Simulation summary

Within DFT (LDA), the (101) surface of Ba5CaMg4 (P4/mmm) (8.4 Å film) (remark: doubtful: it includes the strain energy of another functional's geometry) is found to have a surface formation energy of 0.8 J/m2. a Mo2Pd3(110) slab (#139) (film thickness 5.8 Å) was studied in DFT (r2SCAN), where its calculated bandgap energy equals 0.0 eV. a ScZr8(10-10) slab (#191) (film thickness 22.3 Å) was studied in DFT (r2SCAN), where its mean nearest-neighbor separation equals 2.965 Å, its slab thickness between the outermost nuclei equals 20.09 Å and its minimum atomic pair distance r_min equals 2.853 Å. Within DFT (LDA), CaLa4Au5 (P4/mmm) (remark: doubtful: it includes the strain energy of another functional's geometry) is found to have a ΔHf of -0.7 eV/atom. A neutral Xe interstitial (Xe(i)) in α-Bi2SeO5 (32-atom simulation cell, with respect to the elemental phases) was studied in r2SCAN+rVV10 (remark: doubtful: it includes the strain energy of another functional's geometry), where its ΔEf equals 3.6 eV. Within rSCAN, a neutral Si interstitial (Si(i)) in IrPtSi (#216) (48-atom simulation cell, with respect to the elemental phases) (remark: doubtful: it includes the strain energy of another functional's geometry) is found to have a ΔEf of 0.4 eV. ordered CaSe0.8Te0.2 (#87) was studied in DFT-PBEsol, where its hole effective mass mh* harmonically averaged over directions equals 0.366 m_0. Within DFT (r2SCAN), Ag substituting for Pt in PtPd3Al3Si (R3) (1 in 4) is found to have a D(E) averaged from about 0.4 eV below to about 0.4 eV above EF of 0.261 states/eV per atom. Within BEEF-vdW, Sr2PdAuIn4 (#38) is found to have a D(E) averaged from about 0.2 eV below to about 0.2 eV above EF of 0.423 states/eV per atom. Within vdW-DF2, Si2PN (P2/m) is found to have an average volume per atom of 18 Å^3/atom. Within DFT (r2SCAN), a Ga substitutional on Zn (GaZn) in HfCu4Zn4 (#139) (substituted fraction x = 1/12) is found to have a unit cell dimension a of 8.370 Å, a c of 3.544 Å, a mean dopant–neighbour distance over the 12 closest atoms of 2.697 Å and a relative change in mean atomic volume of 0.377 %. A Ta substitutional on Mo (TaMo) in Ca2ScMoO6 (#12) (substituted fraction x = 1/4) was studied in DFT (r2SCAN), where its energy of substitution equals -4.0 eV. The (10-10) surface of Y2Pt3Cu (P63/mmc) (4.7 Å film) was studied in optB88-vdW, where its D(E) averaged from about 0.2 eV below to about 0.2 eV above EF equals 0.704 states/eV per atom. A neutral Ti monovacancy (VTi) in TiTa2W5 (#139) (periodic cell with 32 atoms) was studied in SG4, where its D(E) averaged from about 0.4 eV below to about 0.4 eV above EF equals 0.776 states/eV per atom. Within DFT-PBEsol, K10PdPtAg2O4 (I4/mmm) is found to have an average volume per atom of 29 Å^3/atom. The (010) surface of InAl2AsSb2 (Imm2) (19.4 Å film) was studied in HISS, where its calculated bandgap energy equals 1.4 eV. Within DFT-PBEsol, a Pd7Al3(110) slab (#12) (film thickness 11.6 Å) is found to have a work function Φ of 4.7 eV. Within hybrid DFT (HSE06), RbAgI2 (I-4m2) is found to have an average volume per atom of 40 Å^3/atom. MgAgBi (#129) was studied in DFT (r2SCAN), where its calculated bandgap energy equals 0.0 eV. Within HSEsol, a La3Al2Sn2(100) slab (#71) (film thickness 11.0 Å) is found to have a calculated bandgap energy of 0.0 eV. Cu8Ge (I4/mmm) was studied in DFT-PBEsol, where its ΔHf equals 0.0 eV/atom. Sc2Ag2Al (#65) was studied in vdW-DF3-opt1 (remark: doubtful: it includes the strain energy of another functional's geometry), where its ΔHf equals -0.3 eV/atom. an ordered MnP0.5As0.5(010) slab (#31) (film thickness 10.6 Å) was studied in DFT-PBEsol, where its mean nearest-neighbor separation equals 2.312 Å, its slab thickness between the outermost nuclei equals 10.18 Å and its minimum atomic pair distance r_min equals 2.245 Å. Within DFT (r2SCAN), a neutral Y-on-Ga antisite in Y3NiGa3Sn2 (P31m) (27-atom cell, from the pure elements) is found to have a ΔEf of 0.5 eV.